1. gas-phase negative ion formation via e⁻ + AsH₂(SH) → AsH(SH) + H⁻: CCSD(T)//ωB97X-D3(BJ) (remark: not checked against measurements) thermochemical threshold energy at 0 K 2.16 eV